Crystal, Symmetry, Case, Method, Remark, Result
Ru(OH)* → RuO* + H* on Ru(0001), -, -, rev-vdW-DF2, this method missed its lab check, forward activation barrier from the adsorbed reactant 1.27 eV
amorphous InGaZnO4 of low density (5.53 g/cm³), -, "O atom (bonded to 2 In and 1 Ga; 2.79 Å from the defect) at interstitial H (charge -1; as H on metal; nearest metals In at 1.7 Å, Ga at 2.9 Å, In at 2.9 Å, Ga at 3.4 Å and Ga at 3.5 Å)", r²SCAN, "not checked against measurements; a learned potential made the glass; usually not the lowest form at this charge; includes a lasting rearrangement of the glass; without the cell's charged background, about 0.2 eV higher per unit of positive charge; with the core hole its sign may differ", initial-state chemical shift of the O 1s binding energy from its mean in the defect-free film -0.04 eV; initial-state O 1s core-level binding energy shift relative to the same atom in the defect-free structure 0.02 eV
Si, Fd-3m, "ordered alloy with Ge substituting for 1 of 32 Si atoms, Si31Ge (I-43m), uncharged cell, stretched in the [111] direction with all other strains free to relax", GGA-PBEsol, -, true stress in tension at 1% strain 1.73 GPa; true stress in tension at 2.5% strain 4.27 GPa; true stress in tension at 5% strain 8.29 GPa; true stress in tension at 7.5% strain 11.9 GPa; true stress in tension at 10% strain 15.0 GPa; true stress in tension at 12.5% strain 17.6 GPa
the gas-phase reaction ZnH(OMe) → ZnH2 + HCHO, -, -, CCSD(T)//PBE0-D3(BJ), not checked against measurements, reaction enthalpy at 298 K 129.5 kJ/mol
tetragonal SiZr2, I4/mcm, carbon substitutional on silicon, PBEsol + defect scattering theory, not checked against measurements, orientationally averaged specific residual resistivity (dilute limit) 5.62 μΩ cm per at.%
monoclinic HfO2, P2_1/c, "nitrogen in an interstitial position next to nitrogen in an interstitial position, charge -1, spin 1/2, about Ci symmetry, nucleus: Hf with 7 O at 2.09 to 2.35 Å and 2 N at 2.12 to 2.82 Å, 2.12 Å from the atom with the most spin, mean of 2 alike", HSE, "hardly checked against measurements for such a metal; the orbital term is left out, and may be large; the isotropic part lacks core polarization", Hf-177 isotropic HFCC 106 MHz; b(¹⁷⁷Hf) in A∥ = a + 2b 11.0 MHz
SiCl4 adsorbed on bare amorphous Al2O3, -, "coverage 0.90 per nm², intact", r2SCAN+rVV10, "not checked against measurements; one small patch, and a learned potential made the glass; at best metastable, as a reacted form is lower in r2SCAN+rVV10", "electronic adsorption energy ΔE_ads, exothermic negative -0.65 eV"
"In-Ga-Zn oxide (amorphous, 1:3:2 metal atomic ratio)", -, "Ga atom (neighbours O at 1.80, 1.87 and 1.90 Å; H at 1.64 Å; nearest metal Ga at 2.98 Å; 1.64 Å from the defect) at an O vacancy holding one H (charge 0; as H on metal; the missing O was bonded to 3 Ga; nearest metals Ga at 1.8 Å, Ga at 1.8 Å, Ga at 2.0 Å, Ga at 3.5 Å and Zn at 3.5 Å)", LAK on r2SCAN geometries, a learned potential made the glass; it may ionize in a larger cell; this form is never the stable one in HSE06, s-like net spin within the atom's PAW radius 0.045 electrons; p component of the local spin magnetization in the PAW sphere 0.055 electrons; on-site d spin population (PAW sphere) 0.007 electrons
reaction of [Mn(H2O)6]²⁺ with C2H3N3 in water to give [Mn(C2H3N3)(H2O)5]²⁺ and H2O, -, "ligand, in any protonation state: 1,2,4-triazole", r2SCAN-D4/SMD//B3LYP-D4 with 12 explicit outer waters, the same calculation in ωB97M-V/SMD missed its lab check; the method's mean absolute error on like measurements is 1.9 log units, log10 of the stability constant at 25 °C 2.6
a-Ga2O3, -, "O atom (neighbours Ga at 1.81 Å (which has 4 O), Ga at 1.85 Å (4 O), Ga at 2.01 Å (4 O); 2.73 Å from the defect) at an O vacancy (charge +1; the missing O was bonded to 3 Ga; nearest metals Ga at 1.7 Å, Ga at 1.9 Å, Ga at 2.5 Å, Ga at 3.0 Å and Ga at 3.5 Å)", LAK on r2SCAN geometries, not checked against measurements; a learned potential made the glass; this form is never the stable one in HSE06, ¹⁷O isotropic hfcc -41.5 MHz; ¹⁷O hyperfine principal value (smallest in magnitude) -30.6 MHz; oxygen-17 principal hyperfine parameter A of intermediate magnitude -31.1 MHz; ¹⁷O HFC tensor principal value of greatest magnitude -62.9 MHz
α-quartz O2Si, -, "carbon in an interstitial position, charge +1, spin 1/2, about C1 symmetry, nucleus: O with 2 Si at 1.58 to 1.63 Å, 3.67 Å from the atom with the most spin", HSE, "a lower, rearranged state exists", ¹⁷O isotropic hyperfine coupling constant -13.6 MHz; anisotropic ¹⁷O hyperfine coupling constant b (A∥ = a + 2b) -3.31 MHz; electric quadrupole interaction constant eQV_zz/h of O-17 -4.80 MHz; ηQ 0.24; local spin population from Voronoi analysis 0.017 electrons; spin-up minus spin-down s occupation in the atom's PAW sphere 0.002 electrons
cubic Mo, Im-3m, "W_Mo at a ⟨100⟩-type edge dislocation, Burgers vector b = ⟨100⟩, ξ = ⟨011⟩, glide on (011), linear defect density of 1 per 8.9 Å", r2SCAN on PBEsol geometries, "this method missed its lab check in other metals; only the best place tried, as it's hardly bound or is repelled", "segregation energy to the dislocation, sign chosen so that positive means attraction -0.01 eV"
B_Al–Sc_Al complex at a (21-30)-oriented 180° domain wall in wurtzite-phase AlN, -, "IDB*-type boundary kinked every 2½ cells, advancing by displacement of its kinks, defect in the 0 charge state occupying (0.333, 0.667, 0) and (-0.667, -0.333, 0) of the non-polar parent structure's cell, 82 Å² of wall per defect", PBEsol on r2SCAN+rVV10 geometries, not checked against measurements, defect–domain-wall binding energy (positive = attractive) 0.240 eV; absolute value of the defect energy difference between the two domains 0.000 eV
β-Si3N4(0001) with 6.0 surface NH2 and 6.0 surface NH species per square nanometre, -, "reaction N-H* + SiMe3(NMe2) → N-SiMe2(NMe2)* + CH4 (first ligand exchange), 1.50 nm² simulation cell", ωB97M-V//r2SCAN+rVV10 with a CCSD(T) cluster correction, not checked against measurements, "pre-reaction adsorption energy, negative when bound -0.57 eV; ΔE_rxn from the separated reactants to the separated products -1.17 eV; reaction energy excluding product desorption (separated reactants to adsorbed products) -1.22 eV; E_des (product) 0.05 eV"
HfO2 in the tetragonal P42/nmc phase with 9.38% lanthanum and 9.38% phosphorus substitution on the cation sublattice, -, "cell and ions relaxed to zero stress, single Hf26La3P3O64 SQS cell", GGA-PBEsol, "the same calculation in r2SCAN+rVV10 missed its lab check; the tetragonal cell is distorted, and is tetragonal only on average", "εr^S (static, mean) 34.0; lowest principal static κ at fixed strain 26.9; intermediate principal value of the clamped static dielectric tensor 31.0; highest principal component of the static clamped-strain permittivity 44.0"
"In-Ga-Zn oxide (amorphous, 5:1:6 metal atomic ratio)", -, "O atom (neighbours Ga at 1.86 Å (which has 4 O), Zn at 1.99 Å (4 O), Zn at 1.99 Å (4 O), In at 2.24 Å (6 O)), melt-quench model no. 3, without defects, 1 eV smearing, energy calibration from the experimental ZnO peak position", r2SCAN with half a core hole, such values missed their lab check; a learned potential made the glass, "O K-edge absorption onset at a cross section of 0.25 Mb 532.06 eV; O K-edge XAS intensity-weighted average energy (IWAE, 528–548 eV) 539.10 eV; 1st peak energy in O K-XANES (of 4 peaks) 533.8 eV; O K-edge absorption peak energy (2nd of 4 peaks) 537.4 eV; O K-edge XANES peak position (peak 3 of 4) 543.8 eV; photon energy of the 4th of 4 absorption maxima at the oxygen K edge 547.3 eV"
"on Rh(211), the step Rh(CF3C(O)CC(CF3)O)(a) → Rh(a) + CF3C(O)CC(CF3)O(a)", -, -, optB88-vdW//rev-vdW-DF2, the same calculation in rev-vdW-DF2 missed its lab check; an earlier saddle may be higher, forward activation barrier from the adsorbed reactant 0.57 eV
substitutional Mg on an In site near the amorphous Al2O3/amorphous In3GaZn2O8 interface, -, distance from interface 1 into the amorphous In3GaZn2O8: 2.4 Å, HSE, one site in one model; shallow levels aren't counted; includes a wider rearrangement of the stack, stable charge state at the a-In3GaZn2O8 VBM 1 e; stable charge state with the Fermi level at the conduction band minimum of a-In3GaZn2O8 -1 e
OZn, -, "native oxygen interstitial, charge +1, C1 symmetry, local vibrational mode: the only one, mainly a stretch of O-O", r²SCAN, "its lab check passed, but had no case like this; a nearby empty level may soften the modes too much", Δω_harm (¹⁶O → ¹⁸O at the defect O) -28.1 cm⁻¹; isotopic shift in harmonic frequency on substituting ¹⁸O for ¹⁶O at a site 1.36 Å from the defect's O -27.9 cm⁻¹
Al-doped monoclinic Hf0.5Zr0.5O2 (P21/c) with Al on 6.25% of cation sites and charge-compensating vacancies on 1.56% of O sites, -, "-2% biaxial strain relative to the polar phase's (001) plane, lowest-energy orientation for this phase, one Hf15Zr15Al2O63 SQS cell", r²SCAN, not checked against measurements, energy above the polar Pca2_1 film -38.5 meV per formula unit
Al (fcc) sigma-7 (321)[-111] symmetric tilt grain boundary with Bi solute, -, 1.19 nm² per solute atom, GGA-PBEsol, only its sign in r2SCAN was checked against measurements, "Rice-Wang strengthening energy per solute atom (positive = strengthening, negative = embrittling), solute left at its as-cleaved site -0.54 eV"
"aqueous cleavage of the Zn-O bond of Zn(OH)(H2O)2-OSn(OH)3 (a cluster model of an oxide of In, Ga, Zn or Sn, such as IGZO or ITO) by oxalic acid", -, "extra explicit waters: 3, etchant: 1 M, path: new group binds to the metal first", ωB97M-V/SMD//B3LYP-D4, "this method missed its lab check; the vibrations don't confirm a saddle; includes the metal's uptake of water; the metal may hold too few waters; forms with a further bridge, which can be much lower, were left out", G(TS2) − ΣG(isolated reactants) for the Zn–O bond-forming step at 25 °C -95.3 kJ/mol
cubic GaP, F-43m, "vacancy-type Frank partial dislocation, b = 1/3⟨111⟩, line direction ⟨110⟩, stacking fault on (111), lowest-energy core structure found, dislocation dipole array with core separation 17 Å", r²SCAN, not checked against measurements, "prelogarithmic factor Kb²/4π 0.384 eV/Å; ΔV/L, averaged over the Ga and P cores 2.9 Å³/Å"
breaking of the Si–H bond in Si(OH)2F-H by aqueous HF2⁻, -, "3 extra explicit H2O, [etchant] = 1 M, associative pathway", ωB97M-V/C-PCM//B3LYP-D4, this method missed its lab check, "Gibbs free energy of association of the separated reactants into the reactant complex at 25 °C 4.6 kJ/mol; Gibbs energy of activation Δ‡G for TS1 measured from the isolated reactants (formation of the Si-F bond, 25 °C) 21.0 kJ/mol; free energy ΔG of the reaction intermediate referenced to infinitely separated reactants (adduct, 25 °C) 4.0 kJ/mol; ΔG_TS2 (Si-H breaking + H transfer, T = 25 °C, relative to the free reactants) 55.6 kJ/mol; ΔG(separated reactants → product complex) at 25 °C -104.3 kJ/mol"
amorphous In-Ga-Zn oxide (In:Ga:Zn = 2:1:2), -, "H atom (of a hydroxyl; nearest O at 1.020 and 1.52 Å; its O has Ga at 1.88 Å (which has 4 O), Zn at 2.03 Å (4 O), Zn at 2.14 Å (6 O)) at interstitial H (charge +1; as a hydroxyl; nearest metals Ga at 2.3 Å, Ga at 2.3 Å, Zn at 2.7 Å, In at 2.8 Å and Zn at 3.0 Å)", LAK on r2SCAN geometries, "such values missed their lab check, which had only other elements; a learned potential made the glass", ²H quadrupole coupling constant C_Q 0.144 MHz; asymmetry parameter η of the electric field gradient tensor 0.04
CHCNCH* → CHNCC* + H* on Al/Co-terminated CoAl(110), -, -, rev-vdW-DF2, this method missed its lab check, forward activation barrier from the adsorbed reactant 1.11 eV
isolated neutral B–Ta diatomic system, -, "lowest-energy state found, separate α and β spatial orbitals", scalar-relativistic r2SCAN, -, total spin squared ⟨S²⟩ at an interatomic distance of 0.45 Å 2.01; total spin squared ⟨S²⟩ at an interatomic distance of 0.5 Å 2.01; total spin squared ⟨S²⟩ at an interatomic distance of 0.6 Å 2.01; total spin squared ⟨S²⟩ at an interatomic distance of 0.7 Å 1.00; total spin squared ⟨S²⟩ at an interatomic distance of 0.8 Å 1.00; total spin squared ⟨S²⟩ at an interatomic distance of 0.9 Å 2.01
Si(001)-(2×1) with H on the surrounding sites and one subsurface C atom right under the reaction site, -, "reaction Si2H6(g) → SiH3* + SiH3* (dissociative adsorption) at the two atoms of one dimer (bare Si and bare Si), 2.36 nm² simulation cell", HSE06-D3(BJ)//r2SCAN+rVV10, r2SCAN+rVV10 missed its lab check on barriers; a lower path may exist, "activation barrier from the adsorbed state 0.57 eV; saddle-point energy relative to the separated reactants -0.13 eV; reverse activation energy 2.79 eV; overall barrier height, largest energy difference between any state and a later, higher one 0.57 eV"
bare (110) face of tungsten, -, "reaction MoOCl4 → MoOCl3* + Cl* at a full inhibitor layer of aniline (bound by aniline → C6H6N* + ½ H2; 2.0 per nm²), A = 1.48 nm², P = 10 Pa", transition-state theory on optB88-vdW//r2SCAN+rVV10, "not checked against measurements; the product can fall back, so it assumes a further step that takes 1 s; with estimated vibrations", "log10 of the net rate per site in s⁻¹ at 250 °C, ignoring competing reactions -3.9; log10 of the net rate per site in s⁻¹ at 400 °C, ignoring competing reactions -3.0; log10 of the net rate per site in s⁻¹ at 550 °C, ignoring competing reactions -2.5"
TaN(001)/a-HfO2/TaN(001) stack with 4.8 extra O atoms per nm², -, Ta atom (bonded to 3 O at 1.99 to 2.12 Å and 5 N at 2.19 to 2.52 Å; bonded to the added O; 0.5 Å outside the electrode's outer plane) at interstitial O (2.2 Å into the amorphous HfO2 from the electrode's outer plane) in a stack, r2SCAN ΔSCF, "atoms' shifts narrowly missed their lab check; one small model of the interface; the stack has a lower, rebuilt form", Ta 4f core-level shift relative to the same atom in the defect-free structure 0.12 eV
gas-phase dissociative ionization e⁻ + ZnMe(iPr) → ZnMe⁺ + iPr + 2 e⁻, -, -, r2SCAN-D4//ωB97X-D3(BJ), not checked against measurements, thermodynamic energy threshold E_thr at 0 K 9.85 eV
the reaction RhCl3* + H* → RhCl2* + HCl* on Si-terminated MnP-type RhSi(011) (axes b < a < c), -, -, harmonic transition-state theory on r2SCAN+rVV10//rev-vdW-DF2, "the same calculation in rev-vdW-DF2 missed its lab check on barriers; the saddle is only one stage's, and another may be higher; DFT didn't follow the whole path", log10 of the forward reaction rate per site in s⁻¹ at unit coverages and 200 °C 4.8; log10 of the forward reaction rate per site in s⁻¹ at unit coverages and 300 °C 6.4; log10 of the forward reaction rate per site in s⁻¹ at unit coverages and 400 °C 7.4; log10 of the backward rate constant in site⁻¹ s⁻¹ at 300 °C and unit coverages 10.0